KO3W in Pm-3m, species: O2
functional: r²SCAN
decomposition energy per O2 released: 6.72 eV per molecule
mass loss as O2 in the first decomposition step: 5.9 %